## ClHfS2Tl (space group P2_1/m), [010] axis strained uniaxially by +3%
r2SCAN meta-GGA results
longest distance from S to its first shell of neighbours: 2.629 Å
mean transverse strain: -0.785 %

## Bi2S2Te (space group C2/m), [100] axis strained uniaxially by -0.75%
r2SCAN+D3(BJ) results
longest distance from S to its first shell of neighbours: 2.749 Å
mean transverse strain: 0.265 %

## Cd2Zn4SeS5 (space group P1), +3% uniaxial strain along [001]
r2SCAN meta-GGA results
longest distance from S to its first shell of neighbours: 2.563 Å
mean transverse strain: -0.943 %

## CdHg3STe3 (space group Amm2), +1.6% biaxial strain in the (001) plane
r2SCAN meta-GGA results
longest distance from S to its first shell of neighbours: 2.653 Å
strain normal to the (001) plane: -2.381 %

## sulfurous anhydride (space group Aea2), pressurized to 1 GPa
HSE06+D3 results
longest distance from S to its first shell of neighbours: 1.423 Å

## Mg4STe3 (space group Cm), (001) plane strained biaxially by -2%
r2SCAN meta-GGA results
longest distance from S to its first shell of neighbours: 2.540 Å
strain normal to the (001) plane: 2.314 %

## InGaS2 (space group Pmn21)
r2SCAN meta-GGA results
longest distance from S to its first shell of neighbours: 2.536 Å

## Mg5SSe4 (space group Immm), at 2 GPa
r2SCAN meta-GGA results
longest distance from S to its first shell of neighbours: 2.682 Å
change in volume: -2.688 %

## InS3Sb (space group Cmc2_1), [010] axis strained uniaxially by +2.4%
r2SCAN+D3(BJ) results
remark: doubtful
longest distance from S to its first shell of neighbours: 3.037 Å

## Pb4SSe2Te (space group P2/m), (001) plane strained biaxially by +0.8%
r2SCAN meta-GGA results
longest distance from S to its first shell of neighbours: 3.087 Å
strain normal to the (001) plane: -0.830 %

## Bi2Sb2SSeTe4 (space group Cm), -2% uniaxial strain along [001]
r2SCAN+D3(BJ) results
longest distance from S to its first shell of neighbours: 2.822 Å
mean transverse strain: 0.679 %

## elemental sulfur (space group C222_1)
HSE06+D3 results
longest distance from S to its first shell of neighbours: 2.004 Å

## Cu2Al2S3Te (space group C2), +0.75% biaxial strain in the (100) plane
r2SCAN meta-GGA results
longest distance from S to its first shell of neighbours: 2.354 Å
strain normal to the (100) plane: -0.903 %

## In4S3Se (space group Cm), (100) plane strained biaxially by -0.5%
r2SCAN+D3(BJ) results
longest distance from S to its first shell of neighbours: 2.528 Å
strain normal to the (100) plane: 0.364 %

## AlGaMgS2SeTe (space group P1), (001) plane strained biaxially by -1.6%
r2SCAN meta-GGA results
longest distance from S to its first shell of neighbours: 2.471 Å
strain normal to the (001) plane: 1.987 %

## GeInS3 (space group C2/m), (001) plane strained biaxially by -3%
r2SCAN+D3(BJ) results
longest distance from S to its first shell of neighbours: 2.242 Å
strain normal to the (001) plane: 4.251 %

## Ga2SSe2 (space group Imm2), (001) plane strained biaxially by +1%
r2SCAN meta-GGA results
longest distance from S to its first shell of neighbours: 2.216 Å
strain normal to the (001) plane: -0.880 %

## Sn3S2Se4 (space group Cm), +0.5% biaxial strain in the (001) plane
r2SCAN+D3(BJ) results
longest distance from S to its first shell of neighbours: 2.617 Å
strain normal to the (001) plane: -0.361 %

## Al4S4TeSe (space group Cm), -1.5% biaxial strain in the (100) plane
r2SCAN+D3(BJ) results
longest distance from S to its first shell of neighbours: 2.382 Å
strain normal to the (100) plane: 1.402 %

## marcasite FeS2 (space group Pnnm), -0.75% biaxial strain in the (001) plane
r2SCAN meta-GGA results
longest distance from S to its first shell of neighbours: 2.243 Å
strain normal to the (001) plane: 0.350 %

## As4OS3 (space group P1), (001) plane strained biaxially by -1.5%
r2SCAN+D3(BJ) results
longest distance from S to its first shell of neighbours: 2.309 Å
strain normal to the (001) plane: 1.068 %

## gallium monosulfide (space group Pnnm)
r2SCAN meta-GGA results
longest distance from S to its first shell of neighbours: 2.335 Å

## S2Sn5Te3 (space group Cm), (001) plane strained biaxially by +2%
DFT (PBEsol) results
longest distance from S to its first shell of neighbours: 3.099 Å
strain normal to the (001) plane: -1.932 %

## Cu4S3Se3Zr2 (space group Cm), (001) plane strained biaxially by -4.5%
r2SCAN meta-GGA results
longest distance from S to its first shell of neighbours: 2.793 Å
strain normal to the (001) plane: 3.832 %

## Ag2C3CuN3S3 (space group Cm), (001) plane strained biaxially by +1.2%
r2SCAN meta-GGA results
longest distance from S to its first shell of neighbours: 1.660 Å
strain normal to the (001) plane: -0.545 %

## Mg3SSe2 (space group Immm), pressurized to 2.5 GPa
r2SCAN meta-GGA results
longest distance from S to its first shell of neighbours: 2.661 Å
change in volume: -3.232 %

## anhydrous magnesium sulfate (space group Cmcm)
r2SCAN meta-GGA results
longest distance from S to its first shell of neighbours: 1.496 Å

## V2CuS4 (space group Imm2)
r2SCAN meta-GGA results
longest distance from S to its first shell of neighbours: 2.350 Å

## ScBi2SbS6 (space group P1)
r2SCAN meta-GGA results
longest distance from S to its first shell of neighbours: 3.274 Å

## H4S3SeSr2 (space group Cm), [001] axis strained uniaxially by -2%
r2SCAN+D3(BJ) results
longest distance from S to its first shell of neighbours: 1.342 Å
mean transverse strain: 0.776 %

## LuScIn4S8 (lutetium scandium indium sulfide) (space group C2/m), (010) plane strained biaxially by -3%
r2SCAN meta-GGA results
longest distance from S to its first shell of neighbours: 2.664 Å
strain normal to the (010) plane: 3.879 %

## PbSnSSe (space group P2/m), +1.6% biaxial strain in the (010) plane
r2SCAN meta-GGA results
longest distance from S to its first shell of neighbours: 3.081 Å
strain normal to the (010) plane: -1.173 %